{"compound": "HfZr2Au4Sn4", "space_group": "I-42m", "method": "r2SCAN shifted to the HSE06 gap", "index of refraction at 589 nm for light polarized perpendicular to the c-axis": 5.31, "refractive index along the c axis at 589 nm": 4.36}
{"compound": "Ga3AsTe3", "space_group": "Pmn21", "method": "r2SCAN+rVV10 shifted to the HSE06 gap", "index of refraction for a-polarized light (589 nm)": 3.56, "refractive index at 589 nm for light polarized along b": 3.77, "refractive index along the c axis at 589 nm": 3.91}
{"compound": "In4SeS3", "space_group": "Pmn21", "method": "r2SCAN+rVV10 shifted to the HSE06 gap", "index of refraction for a-polarized light (589 nm)": 3.59, "refractive index at 589 nm for light polarized along b": 3.06, "refractive index along the c axis at 589 nm": 2.75}
{"compound": "Li2HgInF8", "space_group": "I-4m2", "method": "r2SCAN shifted to the HSE06 gap", "index of refraction at 589 nm for light polarized perpendicular to the c-axis": 2.72, "refractive index along the c axis at 589 nm": 1.55}
{"compound": "C9H17B10NO", "space_group": "P-1", "method": "r2SCAN+rVV10 shifted to the HSE06 gap", "refractive index at 589 nm for light polarized at 49° to a": 1.68, "RI at 589 nm (22° from the c axis)": 1.84, "real part of the refractive index at 589 nm with the electric field 34° off the b axis": 1.92}
{"compound": "Gd2SCl4", "space_group": "C2/c", "method": "r2SCAN shifted to the HSE06 gap", "refractive index at 589 nm for light polarized along b": 2.02, "n(589 nm) nearly ⊥ bc": 2.04, "RI at 589 nm (4° from the c axis)": 2.08}
{"compound": "B2SeS2", "space_group": "I41md", "method": "r2SCAN shifted to the HSE06 gap", "index of refraction at 589 nm for light polarized perpendicular to the c-axis": 2.61, "refractive index along the c axis at 589 nm": 2.54}
{"compound": "Ca3Cu2O4I2", "space_group": "I4/mmm", "method": "r2SCAN+rVV10 shifted to the HSE06 gap", "index of refraction at 589 nm for light polarized perpendicular to the c-axis": 2.84, "refractive index along the c axis at 589 nm": 2.11}